Computed values

formula; symmetry; method; volume [Å³/atom]
RhCu3Al6; P3m1, trigonal; PET-MAD-S 1.6 (machine-learned potential); 14.8
ScZrIr2; P4/mmm, tetragonal; PET-OMat-S (machine-learned potential); 17.5
Ba3Al2O6; I4/mmm; SevenNet-0 (machine-learned potential); 15.2
ordered Hf0.5ZrTi0.5S3O; C2, monoclinic; SevenNet-l3i5 (machine-learned potential); 22.6
CoRu3Cu2Al6; I4mm, tetragonal; PET-OMat-S (machine-learned potential); 13.2
Ge2SbSe3; P21/m; rVV10; 27.4
SrLaAuGe; F-43m, cubic; PET-OMat-S (machine-learned potential); 27.7
Ba2AgAuO4; P4/mmm; MACE-MPA-0 (machine-learned potential); 19.2